Simulation summary

## In₀.₃₁₂₅Ga₀.₆₈₇₅As/Al₀.₈₁₂₅Ga₀.₁₈₇₅As₀.₈₁₂₅Sb₀.₁₈₇₅ heterojunction on a (001) InP substrate
HSE06 + SOC results
electron barrier from the first layer into the second: 0.729 eV
hole barrier from the first layer into the second: 0.215 eV
computed first layer's gap: 0.589 eV
computed second layer's gap: 1.533 eV

## AlAs0.6875Sb0.3125/GaAs0.625Sb0.375 on GaAs0.625Sb0.375(001)
HSE06 + SOC results
electron barrier from the first layer into the second: -0.321 eV
hole barrier from the first layer into the second: -0.510 eV
computed first layer's gap: 1.597 eV
computed second layer's gap: 0.766 eV

## InAs/In₀.₈₁₂₅Al₀.₁₈₇₅As₀.₆₂₅Sb₀.₃₇₅ heterojunction on a (001) InAs substrate
HSE06 + SOC results
electron barrier from the first layer into the second: 0.396 eV
hole barrier from the first layer into the second: -0.295 eV
computed first layer's gap: 0.300 eV
computed second layer's gap: 0.401 eV

## Al0.9375Ga0.0625As/AlP0.75Sb0.25 on GaAs(110)
HSE06 + SOC results
electron barrier from the first layer into the second: -0.243 eV
hole barrier from the first layer into the second: -0.182 eV
computed first layer's gap: 1.964 eV
computed second layer's gap: 1.540 eV

## KTaO3/K0.5Ag0.5Ta0.75Nb0.25O3 on La0.5Y0.5ScO3(001)
a dielectric-dependent hybrid + SOC results
remark: this method failed a lab check: barrier for electrons
electron barrier from the first layer into the second: -0.231 eV

## In0.6875Al0.3125P/In0.625Al0.25Ga0.125As on InP(001)
HSE06 + SOC results
electron barrier from the first layer into the second: -0.524 eV
hole barrier from the first layer into the second: -0.386 eV
computed first layer's gap: 1.835 eV
computed second layer's gap: 0.924 eV

## InAs0.8125P0.1875/InAs0.6875P0.3125 on InAs0.6875P0.3125(001)
HSE06 + SOC results
electron barrier from the first layer into the second: 0.055 eV
hole barrier from the first layer into the second: 0.061 eV
computed first layer's gap: 0.489 eV
computed second layer's gap: 0.605 eV

## PbHfO₃/Ba₀.₅Pb₀.₅Sn₀.₅Ti₀.₅O₃ heterojunction on a (001) Ba₀.₅Pb₀.₅Sn₀.₅Ti₀.₅O₃ substrate
a dielectric-dependent hybrid + SOC results
remark: this method failed a lab check: barrier for electrons
electron barrier from the first layer into the second: 0.091 eV

## β-Al0.75In0.5Ga0.75O3/β-Al0.5Ga1.5O3 on β-Al0.5Ga1.5O3(001)
a dielectric-dependent hybrid + SOC results
electron barrier from the first layer into the second: 0.393 eV
computed first layer's gap: 4.987 eV
computed second layer's gap: 5.547 eV

## In₀.₅Al₀.₂₅Ga₀.₂₅Sb/AlSb heterojunction on a (001) GaSb substrate
HSE06 + SOC results
electron barrier from the first layer into the second: 0.326 eV
hole barrier from the first layer into the second: 0.461 eV
computed first layer's gap: 0.669 eV
computed second layer's gap: 1.456 eV

## Hg0.625Mg0.375Se0.8125Te0.1875/Hg0.125Cd0.5Mg0.375S0.3125Se0.1875Te0.5 on GaSb(001)
HSE06 + SOC results
electron barrier from the first layer into the second: 0.724 eV
hole barrier from the first layer into the second: 0.029 eV
computed first layer's gap: 0.799 eV
computed second layer's gap: 1.552 eV

## AlAs/In₀.₃₁₂₅Al₀.₆₈₇₅As₀.₆₈₇₅P₀.₃₁₂₅ heterojunction on a (001) GaAs substrate
HSE06 + SOC results
electron barrier from the first layer into the second: 0.077 eV
hole barrier from the first layer into the second: -0.149 eV
computed first layer's gap: 1.971 eV
computed second layer's gap: 1.899 eV

## In₀.₈₁₂₅Ga₀.₁₈₇₅As/In₀.₉₃₇₅Al₀.₀₆₂₅As heterojunction on a (001) InAs₀.₉₃₇₅Sb₀.₀₆₂₅ substrate
HSE06 + SOC results
electron barrier from the first layer into the second: 0.059 eV
hole barrier from the first layer into the second: 0.080 eV
computed first layer's gap: 0.212 eV
computed second layer's gap: 0.350 eV

## In0.1875Al0.3125Ga0.5As/In0.125Ga0.875P0.75Sb0.25 on GaAs(001)
HSE06 + SOC results
electron barrier from the first layer into the second: 0.167 eV
hole barrier from the first layer into the second: -0.222 eV
computed first layer's gap: 1.550 eV
computed second layer's gap: 1.495 eV

## Zn₀.₈₇₅Cd₀.₁₂₅Te/CdS₀.₅₆₂₅Se₀.₄₃₇₅ heterojunction on a (110) ZnTe substrate
HSE06 + SOC results
electron barrier from the first layer into the second: -1.297 eV
hole barrier from the first layer into the second: 1.037 eV
computed first layer's gap: 1.850 eV
computed second layer's gap: 1.590 eV

## GaSb/Hg₀.₃₁₂₅Zn₀.₆₈₇₅Se₀.₅Te₀.₅ heterojunction on a (110) GaSb substrate
HSE06 + SOC results
remark: this method failed a lab check: barrier for electrons
electron barrier from the first layer into the second: -0.398 eV